ZnAl (P4/nmm)
functional: r2SCAN
mean Bader basin volume (Zn): 15.7 Å³
mean Bader basin volume (Al): 14.7 Å³

Y2Ni6B (Fm-3m)
functional: r2SCAN
mean Bader basin volume (Y): 13.0 Å³
mean Bader basin volume (Ni): 13.8 Å³
mean Bader basin volume (B): 8.6 Å³

K4TcO5 (I4)
functional: r2SCAN
mean Bader basin volume (K): 19.9 Å³
mean Bader basin volume (Tc): 10.9 Å³
mean Bader basin volume (O): 16.9 Å³

Hg2CdS3 (Cc)
functional: r2SCAN+rVV10
mean Bader basin volume (Hg): 25.1 Å³
mean Bader basin volume (Cd): 20.5 Å³
mean Bader basin volume (S): 27.2 Å³

C17H13N3O6 (P-1)
functional: r2SCAN+rVV10
mean Bader basin volume (C): 9.9 Å³
mean Bader basin volume (H): 6.4 Å³
mean Bader basin volume (O): 16.7 Å³
mean Bader basin volume (N): 7.0 Å³

SrYAl6 (Pmm2)
functional: r2SCAN
mean Bader basin volume (Sr): 19.1 Å³
mean Bader basin volume (Y): 18.1 Å³
mean Bader basin volume (Al): 22.3 Å³

Sm2TiO5 (Pnma)
functional: r2SCAN
mean Bader basin volume (Sm): 15.4 Å³
mean Bader basin volume (Ti): 7.7 Å³
mean Bader basin volume (O): 15.1 Å³

Mn3GeN (Pm-3m)
functional: r2SCAN
mean Bader basin volume (Mn): 11.0 Å³
mean Bader basin volume (Ge): 21.1 Å³
mean Bader basin volume (N): 9.9 Å³